[Zn(C6H5O7)(OH)(H2O)]2− in water (distorted trigonal bipyramidal, singlet, ligand bound by 1 alcohol OH and 2 carboxyl O, protonated at coordinated alcohol O; ligand, in any protonation state: citrate) was studied in B3LYP-D4/C-PCM with no outer waters, where its highest harmonic wavenumber equals 3834 cm-1.